According to r2SCAN, Cd4SSe3 in No. 121 has a lowest optical phonon frequency at Γ (imaginary shown as negative) of 44.37 1/cm.